DFT results

A (1 3 0)-oriented surface of Mo$_3$N$_2$ [Immm] was studied in r²SCAN+rVV10, where its E$_{surf}$ equals 2.10 J/m². Within r2SCAN, a neutral Se vacancy (V$_{Se}$) in Ga$_2$Zn$_3$Se$_6$ [C2] (Se-rich chemical potentials) is found to have an energy of formation of 2.72 eV. Ga$_2$Lu [Cmmm] was studied in r2SCAN, where its crystallographic density D$_x$ equals 8.98 g/cm^3, its energy above the convex hull of competing phases equals 110 meV/atom, its E$_{coh}$ equals 3.86 eV atom⁻¹ and its total density of states (TDOS) at E$_F$ equals 0.39 per eV per atom. Within r2SCAN, Zr$_3$Ba$_4$O$_{10}$ [I4/mmm] (remark: no self-trapped carrier was found) is found to have an E$_{ST}$ (electron) of 0.00 eV and an electron self-trapping energy at a metal or metalloid site of 0.00 eV.